r2SCAN meta-GGA run on KIrCl4F2 (C2/c) finished: volumetric mass density = 3.32 g/cm^3, crystal binding energy relative to isolated atoms = 3.23 eV per atom